Calculated properties

compound	symmetry	system	theory	remark	result
magnesium cadmium bromide (MgCdBr4)	I-4, tetragonal	-	hybrid DFT (HSE06)	-	net magnetic moment 0.00 μB per atom
ScNi4Zn intermetallic	F-43m, cubic	-	r2SCAN+rVV10	-	formation energy -0.38 eV per atom
Zr2Ni3 intermetallic	Cmcm, orthorhombic	(010) surface plane, nonmagnetic calculation	DFT (r2SCAN)	-	surface energy 1.65 J/m²
CoGa3N20O56	C2, monoclinic	-	r2SCAN+rVV10	-	shear modulus 9 GPa; Young's modulus 23 GPa
Zn4SeS3	R3m	interstitial O	the study of a defect in DD-RSH-CAM (with r2SCAN's lattice and size correction)	-	defect's acceptor level by DD-RSH-CAM, above the valence-band top 2.26 eV; defect's deepest level by DD-RSH-CAM, from the nearer band edge 1.10 eV
Sr4Pd5Zn3	P-6m2	interstitial B	DFT (r2SCAN)	-	change of the cell's net moment with one B atom added 0.00 μB
LaNi5Ge3	Cmcm	interstitial P	DFT (r2SCAN)	with the framework broken	binding energy of one added P atom -0.94 eV
Li2PbO3	C2/c	-	DFT (r2SCAN)	-	density 6.88 g/cm³; energy above competing phases 9 meV/atom; cohesive energy 3.99 eV/atom